First-principles data

Calculations on SnZrS2Te2 (space group P3m1) (uniaxial [11-20] strain of -1.5%) with HSE06+D3(BJ) yield a volume of 25 Å³/atom.